| formula | space group | system | functional | remark | result |
|---|---|---|---|---|---|
| SrGa2TiO6 | R32 | - | LDA | doubtful | harmonic mean of the directional hole effective masses 1.907 m_0 |
| Tl$_{2}$TaNbO$_{6}$ | P4/mmm, tetragonal | - | r²SCAN | doubtful: the gap is so narrow that the bands may be inverted | harmonic mean of the directional hole effective masses 0.475 m_0 |
| Sc$_{4}$InN$_{5}$ | C2/m, monoclinic | - | GGA-PBE | - | harmonic mean of the directional hole effective masses 0.507 m_0 |
| wurtzite magnesium telluride | P6$_{3}$mc, hexagonal | - | GGA-PBE | - | harmonic mean of the directional hole effective masses 0.456 m_0 |
| LiHTa$_{2}$O$_{6}$ | R3, rhombohedral | - | AM05 | - | harmonic mean of the directional hole effective masses 1.899 m_0 |
| Ca2ZrTiO6 | P4/mmm | - | r²SCAN | doubtful | harmonic mean of the directional hole effective masses 1.461 m_0 |
| aluminum nitride | F-43m, cubic | (111) plane strained biaxially by +2%, remaining dimensions unchanged | PW91 | - | harmonic mean of the directional hole effective masses 0.640 m_0; energy difference ΔE with respect to the unstrained lattice 12.75 meV/atom; avg. in-plane stress (+ = tension) 9.340 GPa |
| BaSrSnTiO$_{6}$ | Pmmm, orthorhombic | - | LAK | - | harmonic mean of the directional hole effective masses 1.224 m_0 |
| ScSn$_{2}$BiO$_{6}$ | Imm2, orthorhombic | -1.5% equibiaxial strain in (001) | GGA-PBE | - | harmonic mean of the directional hole effective masses 0.894 m_0; energy difference ΔE with respect to the unstrained lattice 4.021 meV/atom; avg. in-plane stress (+ = tension) -2.651 GPa |
| Cu$_{2}$ScGaO$_{4}$ | P-3m1, trigonal | - | GGA-PBEsol | doubtful | harmonic mean of the directional hole effective masses 1.251 m_0 |
| strontium cerate | P3m1, trigonal | -2% equibiaxial strain in (0001) | PBEsol+U | doubtful | harmonic mean of the directional hole effective masses 4.299 m_0 |
| Cd$_{3}$ZnI$_{8}$ | - | sheet | LDA | - | harmonic mean of the directional hole effective masses 0.508 m_0 |
| InGa$_{6}$AlN$_{8}$ | Cm, monoclinic | -3% strain applied along the [100] axis | GGA-PBEsol | - | harmonic mean of the directional hole effective masses 0.502 m_0; energy difference ΔE with respect to the unstrained lattice 10.01 meV/atom; σ$_{uniaxial}$ (tensile > 0) -8.897 GPa |
| titanium orthosilicate | I4$_{1}$md, tetragonal | (100) plane strained biaxially by +1.5%, remaining dimensions unchanged | GGA-PBE | - | harmonic mean of the directional hole effective masses 1.675 m_0; energy difference ΔE with respect to the unstrained lattice 7.921 meV/atom; avg. in-plane stress (+ = tension) 8.906 GPa |
| W$_{3}$SnS$_{7}$Se | P3m1, trigonal | - | GFN1-xTB (tight binding) | - | harmonic mean of the directional hole effective masses 1.474 m_0 |
| BaCaTi$_{2}$O$_{6}$ | P4/mmm, tetragonal | - | GGA-PBEsol | doubtful | harmonic mean of the directional hole effective masses 1.129 m_0 |
| RbYOSe | Pmm2, orthorhombic | - | r²SCAN | doubtful | harmonic mean of the directional hole effective masses 0.655 m_0 |
| monoclinic Al2GaInO6 | Cm, no. 8 | -1.5% isotropic strain within the (010) plane | LDA | - | harmonic mean of the directional hole effective masses 2.529 m_0 |
| W$_{4}$S$_{7}$Se | Cm, monoclinic | - | GGA-PBE | - | harmonic mean of the directional hole effective masses 0.657 m_0 |
| YTi$_{2}$NbO$_{8}$ | I-4, tetragonal | - | LDA | - | harmonic mean of the directional hole effective masses 1.746 m_0 |
| Ba$_{2}$ZrTiO$_{6}$ | P4/mmm, tetragonal | - | GGA-PBEsol | doubtful | harmonic mean of the directional hole effective masses 1.218 m_0 |
| Sn2Ge2Se5S3 | - | sheet, +1.2% biaxial strain in its plane | GLLB-SC | - | harmonic mean of the directional hole effective masses 0.396 m_0 |
| SnSi2O6 | C2 | +2.4% biaxial strain in the (100) plane | SCAN | doubtful | harmonic mean of the directional hole effective masses 3.399 m_0 |
| SrPbTiSnO$_{6}$ | P4$_{2}$/mmc, tetragonal | - | GGA-PBE | doubtful | harmonic mean of the directional hole effective masses 1.381 m_0 |